DFT results

Within WC, InAu₂Ag (space group F4̄3m) is found to have a near-Fermi-level density of states (DOS, window half-width ≈ 0.2 eV) of 0.271 states/eV per atom and an average v_F of 13.17 10⁵ m/s.
SrTi2HfO6 (space group R32) (at 6 GPa) was studied in r2SCAN, where its near-Fermi-level density of states (DOS, window half-width ≈ 0.2 eV) equals 0.297 states/eV per atom, its spin polarisation in the vicinity of the Fermi level equals 75.51 % and its largest on-site spin moment equals 0.553 μ_B.
NiCoHfSi₂ (space group I4̄m2) (-2.4% (001) biaxial strain) was studied in PBEsol, where its near-Fermi-level density of states (DOS, window half-width ≈ 0.2 eV) equals 0.667 states/eV per atom, its energy relative to the unstrained structure equals 13.10 meV per atom and its average in-plane normal stress (+ tensile, − compressive) equals -7.003 GPa.
PdPt₃Mo₂ (space group Pmm2) (under biaxial strain of +2% in the (001) plane, other dimensions fixed) was studied in vdW-DF2, where its near-Fermi-level density of states (DOS, window half-width ≈ 0.2 eV) equals 0.809 states/eV per atom, its energy relative to the unstrained structure equals 19.31 meV per atom and its average in-plane normal stress (+ tensile, − compressive) equals 8.360 GPa.